{"formula": "Fe6PdNi5", "sg": "Cmmm", "xc": "EAM (force field)", "V/N [Å3/atom]": 11.7}